DFT results

We ran DFT (PBEsol) on HfGe2SiO8 (space group Pmmm, No. 47) and found that its longest O bond length in the first coordination shell is 2.025 angstrom.

We ran DFT (PBEsol) on ZnIn2O4 (space group Pnma, No. 62) (at 1.5 gigapascals) and found that its longest O bond length in the first coordination shell is 2.243 angstrom and its relative volume change is -1.371 %.

We ran DFT (PBE) on InGaO3 (space group Cm, No. 8) (uniaxial strain ∥ [010]: +2%) and found that its longest O bond length in the first coordination shell is 2.249 angstrom and its strain averaged over the two transverse directions is -0.550 %.

We ran r2SCAN meta-GGA on SnGe2O6 (space group C2, No. 5) (under biaxial strain of +2.4% in the (001) plane) and found that its longest O bond length in the first coordination shell is 1.947 angstrom.

We ran r2SCAN meta-GGA on Mg2CdZn5O8 (space group Cm, No. 8) (under biaxial strain of -0.5% in the (001) plane) and found that its longest O bond length in the first coordination shell is 2.205 angstrom and its strain perpendicular to the (001) plane is 0.579 %.

We ran DFT (PBE) on post-perovskite CaIrO3 (at 8 gigapascals) and found that its longest O bond length in the first coordination shell is 2.044 angstrom and its relative volume change is -4.499 %.

When Sn2GeSiO8 (space group Cmmm, No. 65) (under biaxial strain of -0.5% in the (010) plane) is calculated with DFT (PBEsol), the longest O bond length in the first coordination shell is 2.081 angstrom and the strain perpendicular to the (010) plane is 0.124 %.

We ran DFT (PBE) on monoclinic WO3 (space group P21/c) (+3% biaxial strain in the (001) plane) and found that its longest O bond length in the first coordination shell is 2.111 angstrom and its strain perpendicular to the (001) plane is -4.104 %.

We ran DFT (PBEsol) on beta′-MoO3 (under biaxial strain of -1% in the (001) plane) and found that its longest O bond length in the first coordination shell is 1.894 angstrom and its strain perpendicular to the (001) plane is 0.223 %.

When VTiNbO6 (space group Cm, No. 8) (under biaxial strain of -3% in the (001) plane) is calculated with DFT (PBE), the longest O bond length in the first coordination shell is 2.172 angstrom and the strain perpendicular to the (001) plane is 3.463 %.

When In2SiGeO7 (space group Cm, No. 8) (uniaxial strain ∥ [001]: -1.6%) is calculated with DFT (PBEsol), the longest O bond length in the first coordination shell is 1.758 angstrom and the strain averaged over the two transverse directions is 0.568 %.

We ran r2SCAN meta-GGA on Pb3ZrSn2O9 (space group Pmm2, No. 25) (under biaxial strain of +0.5% in the (001) plane) and found that its longest O bond length in the first coordination shell is 2.180 angstrom and its strain perpendicular to the (001) plane is -0.424 %.

We ran DFT (PBEsol) on NbWTi2O8 (space group Pm) (+1.2% biaxial strain in the (100) plane) and found that its longest O bond length in the first coordination shell is 2.075 angstrom and its strain perpendicular to the (100) plane is -1.540 %.

We ran DFT (PBE) on CrVO4 (space group Cmmm, No. 65) (uniaxial strain ∥ [001]: -2%) and found that its longest O bond length in the first coordination shell is 1.952 angstrom and its strain averaged over the two transverse directions is 0.612 %.

When AlSi2O6 (space group C222, No. 21) (under biaxial strain of -2% in the (001) plane) is calculated with DFT (PBEsol), the longest O bond length in the first coordination shell is 1.733 angstrom and the strain perpendicular to the (001) plane is 2.737 %.

We ran DFT (PBE) on MnZnO2 (space group Pmc21) and found that its longest O bond length in the first coordination shell is 2.073 angstrom.

We ran r2SCAN meta-GGA on Na2H8AsPO10 (space group Pm) (at 6 GPa) and found that its longest O bond length in the first coordination shell is 1.739 angstrom and its relative volume change is -11.40 %.

We ran DFT (PBE) on TiV2NbO8 (space group Cmmm, No. 65) (uniaxial strain ∥ [100]: -1.5%) and found that its longest O bond length in the first coordination shell is 2.005 angstrom and its strain averaged over the two transverse directions is 0.219 %.

When SnGeSi2O8 (space group Imm2, No. 44) (under biaxial strain of +1% in the (001) plane) is calculated with DFT (PBEsol), the longest O bond length in the first coordination shell is 2.026 angstrom and the strain perpendicular to the (001) plane is -0.547 %.

When Pb3ZrTi2O9 (space group Pm) (+0.8% biaxial strain in the (010) plane) is calculated with DFT (PBE), the longest O bond length in the first coordination shell is 2.137 angstrom and the strain perpendicular to the (010) plane is -0.596 %.

When Ta2O5 (space group Pmmn, No. 59) (under biaxial strain of -1.5% in the (001) plane) is calculated with DFT (PBE), the longest O bond length in the first coordination shell is 2.191 angstrom and the strain perpendicular to the (001) plane is 1.020 %.

We ran DFT (PBE) on Ga2Al2GeO8 (space group C2/m, No. 12) (uniaxial strain ∥ [001]: +1.2%) and found that its longest O bond length in the first coordination shell is 1.968 angstrom and its strain averaged over the two transverse directions is -0.340 %.

We ran r2SCAN meta-GGA on Zr3HfO8 (space group Pmm2) and found that its longest O bond length in the first coordination shell is 2.619 angstrom.

We ran DFT (PBEsol) on LiGeTaO5 (space group C2/c, No. 15) (uniaxial strain ∥ [010]: +2.4%) and found that its longest O bond length in the first coordination shell is 2.009 angstrom and its strain averaged over the two transverse directions is -0.438 %.

When Mg2TiSn3O10 (space group Cm) (+2.25% biaxial strain in the (001) plane) is calculated with DFT-LDA, the longest O bond length in the first coordination shell is 2.222 angstrom and the strain perpendicular to the (001) plane is -1.444 %.

When WMoO6 (space group Pmc21, No. 26) (under biaxial strain of +1.5% in the (001) plane) is calculated with rev-vdW-DF2, the longest O bond length in the first coordination shell is 2.101 angstrom and the strain perpendicular to the (001) plane is -2.172 %.

When HfZr2SiO8 (space group C2/m) (-3% uniaxial strain along [100]) is calculated with DFT (PBEsol), the longest O bond length in the first coordination shell is 2.113 angstrom and the strain averaged over the two transverse directions is 1.009 %.

We ran DFT (PBEsol) on GeSiO4 (space group Cmmm, No. 65) (under biaxial strain of +2% in the (001) plane) and found that its longest O bond length in the first coordination shell is 1.978 angstrom and its strain perpendicular to the (001) plane is -1.084 %.

We ran DFT (PBEsol) on BaTiO3 (space group Amm2, No. 38) (uniaxial strain ∥ [001]: +0.75%) and found that its longest O bond length in the first coordination shell is 1.984 angstrom and its strain averaged over the two transverse directions is -0.094 %.

We ran DFT (PBEsol) on AlGa3O6 (space group Cm) (-0.75% biaxial strain in the (001) plane) and found that its longest O bond length in the first coordination shell is 2.057 angstrom and its strain perpendicular to the (001) plane is 0.485 %.

When brookite TiO2 (uniaxial strain ∥ [010]: +1.5%) is calculated with DFT (PBE), the longest O bond length in the first coordination shell is 2.102 angstrom and the strain averaged over the two transverse directions is -0.528 %.

We ran DFT (PBEsol) on SiO2 (space group Ima2, No. 46) (under biaxial strain of +2% in the (001) plane) and found that its longest O bond length in the first coordination shell is 1.632 angstrom and its strain perpendicular to the (001) plane is 0.690 %.